First-principles data

We ran PBEsol on the band of the O-H stretch of OH bonded to Hf and Si (one mode per cell) at the reacting site before the step Hf-O-H* + GaMe3 → Hf-O-GaMe2* + CH4 (earlier: HfCl4 binds at O-H and loses Cl as HCl, then H2O replaces the grafted group's Cl with OH, releasing HCl (three times)) on hydroxylated (101) face of α-cristobalite SiO2 with 4.9 OH nm⁻² present as single silanols (cell covering 1.6 square nanometres) and found that its average length of the bonds undergoing the stretching vibration is 0.982 Å.
When the transition state of the gas-phase protolysis Ru(CH3)Cp(CO)2 + HI → Ru(CH3)I(CO)2 + CpH (singlet-state reaction) is calculated with ωB97X-D3(BJ), the imag. freq. (abs. value) is 406 cm-1 and the sum of Hirshfeld charges on the atoms of the first reactant is 0.51 e.